Calculated properties

Task: estimate the r²SCAN on r²SCAN+rVV10 geometries result for a C atom (in a molecule with no bond to the surface; bonded to 2 H, C and I) of intact adsorbed EtI on amorphous SiO2 surface at a coverage of 4.1 OH per nm² (surface concentration Γ = 0.69 nm⁻²) (remark: one small patch, and a learned potential made the glass; the surface is metastable, as it has a lower form).
Answer: ground-state q_Bader(C) -0.16 e, final-state Bader charge of C, including the core-hole charge -1.09 e and adsorbate Bader electron gain in the core-hole state (overstates charge transfer) 0.08